DFT results

| formula | case | method | remark | lower end of the estimated range of log10 of the TiN(100) versus Si3N4 uptake-rate ratio at 150 °C | lower end of the estimated range of log10 of the TiN(100) versus Si3N4 uptake-rate ratio at 250 °C | lower end of the estimated range of log10 of the TiN(100) versus Si3N4 uptake-rate ratio at 350 °C | upper-bound log10 uptake-rate ratio TiN(100)/Si3N4 at 150 °C | upper-bound log10 uptake-rate ratio TiN(100)/Si3N4 at 250 °C | upper-bound log10 uptake-rate ratio TiN(100)/Si3N4 at 350 °C |
|---|---|---|---|---|---|---|---|---|---|
| bare TiN(100) substrate compared with an amorphous Si3N4 substrate exposing 4.3 NH2 and 4.3 NH sites per nm² | initial uptake of tricarbonyl(trimethylenemethane)ruthenium after the inhibitor benzenethiol (100 Pa; a full layer wherever it stays), p_precursor = 10 Pa | transition-state theory on optB88-vdW//r2SCAN+rVV10 (no better than guessing on published processes) | r2SCAN+rVV10 missed its lab check on sticking probabilities; first steps on ideal surfaces, not a film's selectivity; one patch of a glass that a learned potential made; the limits are for a further step that takes 1 s or no time; the slab has a lower form; this approach missed its lab check on selectivity; uptake on TiN(100) is rough | -9.1 | -7.7 | 10.8 | -1.4 | -0.1 | 12.7 |